First-principles data

Within HSE06, the (001) surface of CdGa2GeO6 (C2/c) (10.5 Å film) (remark: doubtful: it includes the strain energy of another functional's geometry) is found to have a surface energy γ of 0.96 J m⁻².

A neutral In-on-Te antisite in In2Te (P-3m1) (54-atom cell) was studied in OFR2, where its N(E) within ~0.4 eV of E_F equals 0.304 states/eV per atom.